{"formula": "IrPd3GeSi3", "sg": "Pm, no. 6", "xc": "PBEsol", "average distance from the Pd site to its 10 nearest neighbors [angstrom]": 2.670}
{"formula": "W2Re", "sg": "Fmmm, no. 69", "case": "biaxially strained by -1% in the (001) plane", "xc": "PBE", "D(E) averaged from about 0.2 eV below to about 0.2 eV above EF [states/eV per atom]": 0.737, "mean Fermi velocity ⟨vF⟩ [10⁵ m/s]": 6.948}
{"formula": "Sr2Cr2SiO7", "sg": "P21, no. 4", "xc": "PBE+U", "cell parameter a [angstrom]": 5.600, "unit-cell parameter b [angstrom]": 7.543, "cell parameter along the c axis [angstrom]": 7.827, "lattice angle β of the conventional cell [°]": 90.70}
{"formula": "Co4B3", "sg": "C2/c, no. 15", "case": "+0.5% axial strain in the [100] direction", "xc": "PBEsol", "maximum first-shell bond length around cobalt [angstrom]": 2.230, "average strain perpendicular to the loading direction [%]": -0.182}
{"formula": "α-iron", "xc": "PBEsol", "bulk modulus K [GPa]": 223, "expt.": "bulk modulus 160 GPa (bcc)"}
{"formula": "SnBi2Te4", "case": "sheet", "xc": "r²SCAN", "theoretical Eg [eV]": 0.99}
{"formula": "HfTi3O8", "sg": "Cm", "case": "+4.5% shear strain between [100] and [010]", "xc": "PET-MAD-S 1.6 (machine-learned potential)", "energy difference ΔE with respect to the unstrained lattice [meV/atom]": 2.559, "stress in shear [GPa]": 1.449}
{"formula": "GaAl2P3", "sg": "Cmc21, no. 36", "case": "Cmc21 atomic arrangement with 44% mixed pairs", "xc": "PBE", "formation enthalpy [eV atom⁻¹]": -0.55}
{"formula": "NbMoN2", "sg": "Cm, no. 8", "case": "biaxially strained by +1% in the (001) plane", "xc": "PBEsol", "D(E) averaged from about 0.4 eV below to about 0.4 eV above EF [states/eV per atom]": 0.383, "energy difference ΔE with respect to the unstrained lattice [meV/atom]": 4.358, "average in-plane normal stress (+ tensile, − compressive) [GPa]": 7.172}
{"formula": "HgAs2O6", "sg": "P-31m", "xc": "RPBE", "theoretical Eg [eV]": 0.61}
{"formula": "antiperovskite Ca3PbO", "xc": "PBEsol", "longitudinal acoustic velocity (polycrystalline average) [km/s]": 4.847, "S-wave velocity of the polycrystalline material [km/s]": 3.052, "θD from the mean sound velocity [K]": 356.4}
{"formula": "CoPtAl2", "sg": "P4/mmm, no. 123", "xc": "RPBE", "net magnetic moment μ [Bohr magnetons per atom]": 0.20}
{"formula": "BeY2As2Te", "sg": "P-6m2, no. 187", "xc": "PBE", "theoretical minimum direct energy gap [eV]": 1.543}
{"formula": "Fe2CoNi", "sg": "Pmmm, no. 47", "case": "biaxially strained by +2% in the (100) plane", "xc": "PBEsol", "D(E) averaged from about 0.2 eV below to about 0.2 eV above EF [states/eV per atom]": 1.035, "mean Fermi velocity ⟨vF⟩ [10⁵ m/s]": 2.923, "spin polarization ratio near the Fermi energy [%]": -53.34, "maximum spin magnetic moment on a single atom [μ_B]": 2.538, "energy difference ΔE with respect to the unstrained lattice [meV/atom]": 9.838, "average in-plane normal stress (+ tensile, − compressive) [GPa]": 7.135}
{"formula": "ordered Ge0.75Si0.25O2", "sg": "R-3, no. 148", "case": "+0.8% axial strain in the [1-100] direction", "xc": "PBE+D3", "effective mass of electrons [m_0]": 0.19}
{"formula": "AgCuAl", "sg": "P3m1, no. 156", "case": "under 6 GPa pressure", "xc": "PET-OMat-S (machine-learned potential)", "remark": "without LO-TO splitting", "highest optical phonon frequency at Γ [cm-1]": 293}
{"formula": "ordered Sc0.5In0.25Ga0.25N", "sg": "P3m1, no. 156", "case": "at the lattice parameters of Sc2InAlN4", "xc": "GW (G0W0@PBE)", "theoretical Eg [eV]": 2.15}
{"formula": "In3Ag5O4", "sg": "C2/m, no. 12", "xc": "SevenNet-0 (machine-learned potential)", "lowest ω_opt(Γ) (< 0 if imaginary) [cm-1]": -88.19}
{"formula": "GeTiO4", "sg": "Cmmm, no. 65", "xc": "SevenNet-0 (machine-learned potential)", "atomic volume [Å3/atom]": 10.3}
{"formula": "Hg3NiO4", "sg": "P63mc, no. 186", "xc": "r²SCAN", "net magnetic moment μ [Bohr magnetons per atom]": 0.00}
{"formula": "Fe5Co2Pd2Ni", "sg": "Amm2, no. 38", "case": "-1% axial strain in the [100] direction", "xc": "PBEsol", "D(E) averaged from about 0.2 eV below to about 0.2 eV above EF [states/eV per atom]": 0.840, "spin polarization ratio near the Fermi energy [%]": -61.92, "maximum spin magnetic moment on a single atom [μ_B]": 2.772, "energy difference ΔE with respect to the unstrained lattice [meV/atom]": 0.695, "stress along the uniaxial loading direction (positive for tension) [GPa]": -1.819}
{"formula": "InBSb2", "sg": "P3m1, no. 156", "xc": "PBEsol", "cell parameter a [angstrom]": 4.037, "cell parameter along the c axis [angstrom]": 7.142, "ρ [g cm⁻³]": 6.080, "mean nearest-neighbour (NN) spacing [angstrom]": 2.424, "minimum first-shell coordination distance d_min of Sb [angstrom]": 2.275, "maximum first-shell bond length around antimony [angstrom]": 2.424}
{"formula": "L12 ZrIr3", "sg": "Pm-3m, no. 221", "xc": "PBE", "remark": "without LO-TO splitting", "highest optical phonon frequency at Γ [cm-1]": 201}
{"formula": "Hf5ZrN6", "sg": "P2/m", "xc": "PBEsol", "formation enthalpy [eV atom⁻¹]": -1.98}
{"formula": "NbWTe4", "sg": "P-6m2, no. 187", "xc": "rev-vdW-DF2", "atomic volume [Å3/atom]": 26.2}
{"formula": "Sr2PbSnO6", "sg": "Fm-3m, no. 225", "xc": "mBJ", "remark": "doubtful", "hole effective mass (harmonic mean over directions) [m_0]": 1.383}
{"formula": "TiNbN2", "sg": "I41/amd", "xc": "PBE", "theoretical Eg [eV]": 0.00}
{"formula": "InGaP2", "sg": "P3m1", "case": "-2.25% biaxial strain in the (10-10) plane, other dimensions held", "xc": "PBE", "mean nearest-neighbour (NN) spacing [angstrom]": 2.402, "minimum first-shell coordination distance d_min of In [angstrom]": 2.489, "maximum first-shell bond length around indium [angstrom]": 2.528}
{"formula": "Ga2AlN2P", "sg": "P3m1, no. 156", "xc": "PBEsol", "atomic volume [Å3/atom]": 13.7}
{"formula": "Sr2ZrTiO6", "sg": "Pmm2", "xc": "SevenNet-0+D3(BJ) (machine-learned potential)", "atomic volume [Å3/atom]": 13.5}
{"formula": "ordered Na0.5Li0.5TaO3", "sg": "R3, no. 146", "xc": "PBE", "remark": "doubtful", "effective mass of electrons [m_0]": 2.62}
{"formula": "Zn3Al2O6", "sg": "R3m, no. 160", "xc": "SevenNet-l3i5 (machine-learned potential)", "bulk modulus K [GPa]": 165}